Compound, System, Functional, Remark, Result
potassium–iron neutral-atom pair in isolation, "lowest state identified, spin-unrestricted SCF", scalar-relativistic r2SCAN, -, number of excess majority-spin electrons at a distance of 1.8 Å 3; number of excess majority-spin electrons at a distance of 2 Å 3; number of excess majority-spin electrons at a distance of 2.2 Å 3; number of excess majority-spin electrons at a distance of 2.4 Å 3
fluorine–potassium neutral-atom pair in isolation, "lowest state identified, spin-unrestricted SCF", scalar-relativistic r2SCAN, "spin-contaminated, so the true ground state's may differ", number of excess majority-spin electrons at a distance of 0.125 Å 0.00; number of excess majority-spin electrons at a distance of 0.15 Å 0.00; number of excess majority-spin electrons at a distance of 0.2 Å 0.00; number of excess majority-spin electrons at a distance of 0.25 Å 0.00; number of excess majority-spin electrons at a distance of 0.3 Å 0.00; number of excess majority-spin electrons at a distance of 0.35 Å 0.00
fluorine–yttrium neutral-atom pair in isolation, "lowest state identified, spin-unrestricted SCF", scalar-relativistic Hartree-Fock, unlike r2SCAN's, number of excess majority-spin electrons at a distance of 0.3 Å 2; number of excess majority-spin electrons at a distance of 0.35 Å 2; number of excess majority-spin electrons at a distance of 0.4 Å 2; number of excess majority-spin electrons at a distance of 0.45 Å 2; number of excess majority-spin electrons at a distance of 0.5 Å 2; number of excess majority-spin electrons at a distance of 0.6 Å 2
an isolated pair of neutral Ar and Bi atoms, "lowest electronic state found, spin-unrestricted", scalar-relativistic PBE0, unlike r2SCAN's, number of excess majority-spin electrons at a distance of 0.5 Å 1
boron–rhenium neutral-atom pair in isolation, "lowest state identified, spin-unrestricted SCF", scalar-relativistic r2SCAN, -, number of excess majority-spin electrons at a distance of 0.2 Å 0.00; number of excess majority-spin electrons at a distance of 0.25 Å 0.00; number of excess majority-spin electrons at a distance of 0.3 Å 0.00; number of excess majority-spin electrons at a distance of 0.35 Å 0.00; number of excess majority-spin electrons at a distance of 0.4 Å 0.00; number of excess majority-spin electrons at a distance of 0.45 Å 0.00
iron–gold neutral-atom pair in isolation, "lowest state identified, spin-unrestricted SCF", scalar-relativistic Hartree-Fock, unlike r2SCAN's, number of excess majority-spin electrons at a distance of 1.3 Å 5; number of excess majority-spin electrons at a distance of 1.4 Å 5
arsenic–indium neutral-atom pair in isolation, "lowest state identified, spin-unrestricted SCF", scalar-relativistic MP2, unlike r2SCAN's, number of excess majority-spin electrons at a distance of 0.4 Å 2; number of excess majority-spin electrons at a distance of 2 Å 0.00
molybdenum–cadmium neutral-atom pair in isolation, "lowest state identified, spin-unrestricted SCF", scalar-relativistic r2SCAN, -, number of excess majority-spin electrons at a distance of 0.8 Å 2; number of excess majority-spin electrons at a distance of 0.9 Å 2; number of excess majority-spin electrons at a distance of 1 Å 2; number of excess majority-spin electrons at a distance of 1.1 Å 2; number of excess majority-spin electrons at a distance of 1.2 Å 2; number of excess majority-spin electrons at a distance of 1.3 Å 2
beryllium–rubidium neutral-atom pair in isolation, "lowest state identified, spin-unrestricted SCF", scalar-relativistic LDA, unlike r2SCAN's, number of excess majority-spin electrons at a distance of 1.6 Å 1; number of excess majority-spin electrons at a distance of 1.8 Å 1
yttrium–antimony neutral-atom pair in isolation, "lowest state identified, spin-unrestricted SCF", scalar-relativistic r2SCAN, -, number of excess majority-spin electrons at a distance of 0.3 Å 2; number of excess majority-spin electrons at a distance of 0.35 Å 4; number of excess majority-spin electrons at a distance of 0.4 Å 4; number of excess majority-spin electrons at a distance of 0.5 Å 6; number of excess majority-spin electrons at a distance of 0.6 Å 2; number of excess majority-spin electrons at a distance of 0.7 Å 2
silicon–zinc neutral-atom pair in isolation, "lowest state identified, spin-unrestricted SCF", scalar-relativistic r2SCAN, -, number of excess majority-spin electrons at a distance of 0.25 Å 0.00; number of excess majority-spin electrons at a distance of 0.3 Å 0.00; number of excess majority-spin electrons at a distance of 0.35 Å 0.00; number of excess majority-spin electrons at a distance of 0.4 Å 0.00; number of excess majority-spin electrons at a distance of 0.45 Å 0.00; number of excess majority-spin electrons at a distance of 0.5 Å 0.00
an isolated pair of neutral N and Ga atoms, "lowest electronic state found, spin-unrestricted", scalar-relativistic r2SCAN, -, number of excess majority-spin electrons at a distance of 0.125 Å 0.00; number of excess majority-spin electrons at a distance of 0.15 Å 0.00; number of excess majority-spin electrons at a distance of 0.2 Å 0.00; number of excess majority-spin electrons at a distance of 0.25 Å 0.00; number of excess majority-spin electrons at a distance of 0.3 Å 0.00; number of excess majority-spin electrons at a distance of 0.35 Å 0.00
cobalt–cesium neutral-atom pair in isolation, "lowest state identified, spin-unrestricted SCF", scalar-relativistic Hartree-Fock, unlike r2SCAN's, number of excess majority-spin electrons at a distance of 0.4 Å 2; number of excess majority-spin electrons at a distance of 0.5 Å 2; number of excess majority-spin electrons at a distance of 0.7 Å 2; number of excess majority-spin electrons at a distance of 1.4 Å 2; number of excess majority-spin electrons at a distance of 1.5 Å 2; number of excess majority-spin electrons at a distance of 1.6 Å 2
potassium–rhenium neutral-atom pair in isolation, "lowest state identified, spin-unrestricted SCF", scalar-relativistic r2SCAN, -, number of excess majority-spin electrons at a distance of 0.7 Å 0.00; number of excess majority-spin electrons at a distance of 0.8 Å 0.00; number of excess majority-spin electrons at a distance of 0.9 Å 2; number of excess majority-spin electrons at a distance of 1 Å 2; number of excess majority-spin electrons at a distance of 1.1 Å 2; number of excess majority-spin electrons at a distance of 1.2 Å 2
arsenic–iodine neutral-atom pair in isolation, "lowest state identified, spin-unrestricted SCF", scalar-relativistic r2SCAN, -, number of excess majority-spin electrons at a distance of 0.9 Å 2; number of excess majority-spin electrons at a distance of 1 Å 2; number of excess majority-spin electrons at a distance of 1.1 Å 2; number of excess majority-spin electrons at a distance of 1.2 Å 2; number of excess majority-spin electrons at a distance of 1.3 Å 2; number of excess majority-spin electrons at a distance of 1.4 Å 2
vanadium–lanthanum neutral-atom pair in isolation, "lowest state identified, spin-unrestricted SCF", scalar-relativistic CCSD(T), "less sure, as one determinant describes the pair poorly; unlike r2SCAN's", number of excess majority-spin electrons at a distance of 1.8 Å 2
niobium–iodine neutral-atom pair in isolation, "lowest state identified, spin-unrestricted SCF", scalar-relativistic r2SCAN, -, number of excess majority-spin electrons at a distance of 1.8 Å 4; number of excess majority-spin electrons at a distance of 2 Å 4; number of excess majority-spin electrons at a distance of 2.2 Å 4; number of excess majority-spin electrons at a distance of 2.4 Å 4
argon–rhenium neutral-atom pair in isolation, "lowest state identified, spin-unrestricted SCF", scalar-relativistic CCSD(T), unlike r2SCAN's, number of excess majority-spin electrons at a distance of 0.9 Å 1; number of excess majority-spin electrons at a distance of 1.8 Å 5
sulfur–thallium neutral-atom pair in isolation, "lowest state identified, spin-unrestricted SCF", scalar-relativistic r2SCAN, -, number of excess majority-spin electrons at a distance of 0.7 Å 1; number of excess majority-spin electrons at a distance of 0.8 Å 1; number of excess majority-spin electrons at a distance of 0.9 Å 1; number of excess majority-spin electrons at a distance of 1 Å 1; number of excess majority-spin electrons at a distance of 1.1 Å 1; number of excess majority-spin electrons at a distance of 1.2 Å 1
selenium–tantalum neutral-atom pair in isolation, "lowest state identified, spin-unrestricted SCF", scalar-relativistic r2SCAN, -, number of excess majority-spin electrons at a distance of 1.4 Å 3
cadmium–indium neutral-atom pair in isolation, "lowest state identified, spin-unrestricted SCF", scalar-relativistic r2SCAN, -, number of excess majority-spin electrons at a distance of 1.5 Å 3; number of excess majority-spin electrons at a distance of 1.6 Å 1; number of excess majority-spin electrons at a distance of 1.8 Å 1; number of excess majority-spin electrons at a distance of 2 Å 1; number of excess majority-spin electrons at a distance of 2.2 Å 1; number of excess majority-spin electrons at a distance of 2.4 Å 1
an isolated pair of neutral Kr and I atoms, "lowest electronic state found, spin-unrestricted", scalar-relativistic r2SCAN, -, number of excess majority-spin electrons at a distance of 1.3 Å 1; number of excess majority-spin electrons at a distance of 1.4 Å 1; number of excess majority-spin electrons at a distance of 1.5 Å 1; number of excess majority-spin electrons at a distance of 1.6 Å 1; number of excess majority-spin electrons at a distance of 1.8 Å 1; number of excess majority-spin electrons at a distance of 2 Å 1
arsenic–tin neutral-atom pair in isolation, "lowest state identified, spin-unrestricted SCF", scalar-relativistic ωB97M-V, unlike r2SCAN's, number of excess majority-spin electrons at a distance of 0.4 Å 3; number of excess majority-spin electrons at a distance of 0.5 Å 1; number of excess majority-spin electrons at a distance of 0.6 Å 1
lithium–calcium neutral-atom pair in isolation, "lowest state identified, spin-unrestricted SCF", scalar-relativistic r2SCAN, -, number of excess majority-spin electrons at a distance of 2.8 Å 1; number of excess majority-spin electrons at a distance of 3 Å 1